DFT results

cubic titanium nitride (space group Fm-3m, cubic), shear displacement of 1/2[1-10] across the (110) slip plane, ε_zz = −3% (z ∥ plane normal), enthalpy at the corresponding fixed σ_zz | LDA on r2SCAN geometries (remark: not checked against measurements) | γ_usf with in-plane atomic positions held fixed and relaxation along the plane normal: 2377 mJ/m²
gas-phase reaction InCl2(NiPr2) → InCl2(NHiPr) + propene | transition-state theory on r2SCAN-D4//PBE0-D3(BJ) (remark: not checked against measurements) | log10[k∞(200 °C)/s⁻¹]: -12.6 | log10[k∞(300 °C)/s⁻¹]: -8.0 | log10[k∞(400 °C)/s⁻¹]: -4.8
the reaction NHN* → NH* + N* on Mo/N-terminated β-Mo2N(001) | harmonic transition-state theory on rev-vdW-DF2 (remark: this method missed its lab check on barriers) | log10 k_f(200 °C) in s⁻¹: 2.9 | log10 k_f(300 °C) in s⁻¹: 4.7 | log10 k_f(400 °C) in s⁻¹: 6.1 | log10 of the reverse rate constant in s⁻¹ at 300 °C, per site at unit coverages: -8.2
isolated neutral Ni–Mo atom pair, lowest state identified, atoms colliding head-on, vs. initial relative kinetic energy | scalar-relativistic Hartree-Fock (remark: not checked against measurements) | minimum internuclear distance at a collision energy of 3 eV: 2.053 Å | minimum internuclear distance at a collision energy of 10 eV: 1.662 Å | minimum internuclear distance at a collision energy of 30 eV: 1.307 Å | minimum internuclear distance at a collision energy of 100 eV: 1.025 Å | minimum internuclear distance at a collision energy of 300 eV: 0.805 Å | minimum internuclear distance at a collision energy of 1000 eV: 0.603 Å
gas-phase electron-impact dissociative ionization AsH2(SiH3) + e⁻ → H⁺ + AsH(SiH3) + 2e⁻ | CCSD(T)//ωB97X-D3(BJ) (remark: not checked against measurements) | thermodynamic threshold (T = 0 K): 16.70 eV
aluminum nitride, nitrogen-site silicon (SiN), charge +2, spin 3/2, about C3v symmetry, nucleus: N with 4 Al at 1.84 to 1.90 Å, 3.39 Å from the atom with the most spin, mean of 3 alike | DFT-HSE06 | a_iso(¹⁴N): 2.06 MHz | ¹⁴N dipolar HFCC A_dip (A∥ = A_iso + 2A_dip): 0.84 MHz | ¹⁴N NQCC: 0.18 MHz | η_Q: 0.73 | site spin magnetisation (Voronoi-cell integration): 0.043 electrons | s-orbital spin population in the atom's PAW sphere: 0.003 electrons
gas-phase dissociation Ru(CO)3(PMe3) → Ru(CO)3 + PMe3 | B2GP-PLYP-D3(BJ)//ωB97X-D3(BJ) (remark: not checked against measurements) | 0 K bond dissociation energy: 2.43 eV
HfO2/GaN(0001), mean line of the regular O atoms inside the amorphous HfO2 in a stack | PBEsol on HSE06 geometries (remark: one small model of the interface) | standard deviation of the initial-state O 1s core-level shift across atoms: 0.27 eV
8-formula-unit SrHfO3 perovskite supercell with 1 Y substituted for Hf and 1 F for O, most favorable arrangement found, cell and ions relaxed, space group P1, pseudo-cubic axes with a ≤ b ≤ c, monodomain fixed-strain response at 0 K | DFT (LDA) (remark: the same calculation in r2SCAN+rVV10 missed its lab check) | mean static dielectric constant ε_0: 26.8 | static ε_r (E ∥ a): 30.0 | static permittivity in the b direction: 25.0 | c-axis static κ: 25.5
hexagonal ruthenium (space group P6_3/mmc, hexagonal), H_i diffusion | RPBE on rescaled r2SCAN geometries (remark: the same calculation in r2SCAN missed its lab check on activation energies) | diffusion barrier along [001] without ZPE correction: 0.49 eV | activation energy for migration parallel to [001] including r2SCAN zero-point energy: 0.53 eV
electron-attachment-induced cleavage of vapor-phase MgH(NH2) into neutral Mg(NH2) and the atomic hydrogen anion | ωB97M-V//ωB97X-D3(BJ) (remark: not checked against measurements) | thermodynamic threshold (T = 0 K): 2.34 eV
alpha-Al2O3 (space group R-3c), C on O's site next to a vacancy of O, charge +1, spin 1/2, about C1 symmetry, nucleus: Al with 4 O at 1.77 to 2.03 Å and 1 C at 1.87 Å, 1.87 Å from the atom with the most spin | DFT-HSE06 (remark: the isotropic part lacks core polarization) | ²⁷Al isotropic hyperfine coupling constant: -30.8 MHz | ²⁷Al anisotropic hyperfine constant b (A∥ = a + 2b): 2.86 MHz
amorphous In-Zn oxide (In:Zn = 1:1), H atom (of a hydroxyl; nearest O at 1.010 and 1.57 Å; its O has Zn at 2.13 Å (which has 4 O), In at 2.19 Å (6 O), In at 2.20 Å (6 O)) at interstitial H (charge +1; as a hydroxyl; nearest metals Zn at 2.4 Å, Zn at 2.6 Å, In at 2.6 Å, In at 2.8 Å and In at 3.0 Å) | LAK on r2SCAN geometries (remark: such values missed their lab check, which had only other elements; a learned potential made the glass) | NQCC C_Q for ²H: 0.166 MHz | asymmetry parameter η of the electric field gradient tensor: 0.06
clean Si(100)-p(2×2) surface with asymmetric dimers, C atom (in C3H8N; bonded to 3 H and C) of the adsorbed product of the step Hf(NEtMe)4 → Hf(NEtMe)3* + NEtMe*, coverage = 0.85/nm2 | r2SCAN on r2SCAN+rVV10 geometries (remark: the product may have lower forms) | C Bader charge (ground state): 0.00 e | q_Bader(C) with the core hole (hole charge included): -1.13 e | ΔN_Bader of the adsorbate (core-hole state minus ground state, overestimates charge transfer): 0.17
SiF* adlayer on Si–Ti-terminated C54-TiSi2(131) (cell axes a < b < c), simulation cell of 1.11 nm² in the surface plane | r2SCAN+rVV10//rev-vdW-DF2 (remark: not checked against measurements) | average formation energy ΔE_form per adsorbed species at 3.6 adsorbates/nm², with gaseous HF, SiH4 and H2 as references: -1.88 eV | average formation energy ΔE_form per adsorbed species at 5.4 adsorbates/nm², with gaseous HF, SiH4 and H2 as references: -1.81 eV | average formation energy ΔE_form per adsorbed species at 7.2 adsorbates/nm², with gaseous HF, SiH4 and H2 as references: -1.68 eV | average formation energy ΔE_form per adsorbed species at 9.0 adsorbates/nm², with gaseous HF, SiH4 and H2 as references: -1.62 eV | average formation energy ΔE_form per adsorbed species at 10.9 adsorbates/nm², with gaseous HF, SiH4 and H2 as references: -1.49 eV | average formation energy ΔE_form per adsorbed species at 12.7 adsorbates/nm², with gaseous HF, SiH4 and H2 as references: -1.38 eV
clean (0001) surface of β-Si3N4, C atom (bonded to H and 2 C, and to N of the surface) of intact adsorbed RuCp2, coverage = 0.67/nm2 | r2SCAN on r2SCAN+rVV10 geometries (remark: the surface is metastable, as it has a lower form; partly dissociated, with a bond stretched by over 18%) | C Bader charge (ground state): 0.43 e | q_Bader(C) with the core hole (hole charge included): -0.72 e | ΔN_Bader of the adsorbate (core-hole state minus ground state, overestimates charge transfer): 0.71
monoclinic hafnium oxide (space group P2_1/c, monoclinic), indium–vacancy defect pair (InHf–VO), O sublattice position coordinated by 3 Hf atoms, mean separation 2.08 Å, total spin magnetization 1 μB (charge state +2), 0 μB (charge state +1) | DD-r2SCAN (remark: from an extrapolated curve; such values missed their lab check) | Franck–Condon shift d_FC in charge state +2, from the geometry of charge state +1: 1.18 eV | S (q = +2, from the q = +1 geometry): 36
the gas-phase dissociation HCNH → HCN + H, parent molecule: iminomethyl radical | ωB97M-V//ωB97X-D3(BJ) (remark: not checked against measurements) | 0 K bond dissociation energy: 0.79 eV
MoOI4* → MoOI3* + I* on the Si-terminated tetragonal MoSi2(112) surface | optB88-vdW//rev-vdW-DF2 (remark: the same calculation in rev-vdW-DF2 missed its lab check) | E_TS relative to the gas-phase reactant: -4.00 eV
isolated neutral Ti–Se atom pair, energy: CM frame, scattering: classical, potential: repulsive part, state: lowest found | scalar-relativistic Hartree-Fock (remark: not checked against measurements) | momentum-transfer cross section at 100 eV: 4.02 Å² | momentum-transfer cross section at 300 eV: 2.40 Å² | momentum-transfer cross section at 1000 eV: 1.18 Å² | momentum-transfer cross section at 3000 eV: 0.586 Å²
glassy InGaZnO4, Zn atom (bonded to 4 O; 3.66 Å from the defect) at interstitial H (charge -1; as a hydroxyl; nearest metals Zn at 2.1 Å, Ga at 2.4 Å, In at 2.5 Å, Zn at 2.6 Å and Zn at 2.7 Å) | HSE06 on r2SCAN geometries (remark: such values missed their lab check; a learned potential made the glass; metals trap two of the electrons, and in HSE06 such forms are almost never as stable as charge +1; includes a lasting rearrangement of the glass; the sign means little, as η is near 1) | ⁶⁷Zn quadrupole coupling C_Q (eQV_zz/h): -18.1 MHz
non-crystalline In–Ga–Zn oxide with [In]:[Ga]:[Zn] = 3:1:1, Ga atom (with a share of the trapped electrons; neighbours O at 1.92, 1.93 and 1.99 Å; nearest metal In at 2.96 Å; 1.58 Å from the defect) at an O vacancy (charge 0; the missing O was bonded to 2 In and 1 Ga; nearest metals Ga at 1.6 Å, In at 1.9 Å, In at 2.6 Å, In at 3.5 Å and In at 3.7 Å) | DFT-r2SCAN (remark: such values missed their lab check; a learned potential made the glass; it may ionize in a larger cell) | NQCC C_Q for Ga-71: 13.6 MHz | asymmetry parameter η of the electric field gradient tensor: 0.63
layered hexagonal phase of Al0.67Sc0.33N with a boron cation fraction of 8.33%, constrained to stay flat, film constrained in plane to the (0001) net of the wurtzite phase, equibiaxial strain -1%, alloy modeled by one Al28Sc16B4N48 SQS | DFT-PBEsol (remark: not checked against measurements) | lattice parameter a: 3.219 Å | lattice parameter c: 4.620 Å
clean Cu(111), Cl atom (in C3H7Cl2Si; bonded to Si, and to Cu of the surface) of reacted Si(nPr)Cl3 (split into C3H7Cl2Si (on Cu) and Cl (on Cu)), coverage = 1.14/nm2 | r2SCAN ΔSCF on r2SCAN+rVV10 geometries (remark: not checked against measurements; other products may be lower) | core-level Cl 2p3/2 binding-energy shift (relative to Cl bonded to Si in gaseous Si(nPr)Cl3, after adding the adsorbate-free surface's work function): -2.31 eV | initial-state part of the Cl 2p3/2 shift (relative to Cl bonded to Si in gaseous Si(nPr)Cl3, after adding the adsorbate-free surface's work function): 0.29 eV | final-state (screening) part of the Cl 2p3/2 shift (relative to Cl bonded to Si in gaseous Si(nPr)Cl3, after adding the adsorbate-free surface's work function): -2.60 eV